Simulation summary

formula, space group, case, functional, remark, electronic DOS in a window of about ±0.4 eV centered on the Fermi energy [states/eV per atom]
orthorhombic Ca7 In3 O2, "Cmmm, No. 65", "point defect V(In)⁰ (next to 10 Ca and 2 In), 24-atom simulation cell", TM, "doubtful: the average over energy may be far from the value at the Fermi level itself, and can even change the other way", 0.430